Calculated properties

With PW91, we obtain for Ta2NbWS8 [P2/m] a formation energy of -0.87 eV/atom.
Calculations on the holmium nickel antimonide Ho3Ni3Sb4 [I-43d] with PBE yield a lattice constant a of 9.453 Å.
Calculations on the Co-Rh compound CoRh [P3m1] (same cell size and shape as CoFe) with r2SCAN+rVV10 yield a magnetic moment of 1.06 μB/atom.
Calculations on lithium metathioborate [R3m] with PBE yield a density of 2.207 g/cm³, a mean distance to the nearest neighbour of 1.976 Å, a lattice constant a of 3.376 Å, a lattice constant c of 18.73 Å and a mean distance from the S site to its first shell of neighbours of 2.033 Å.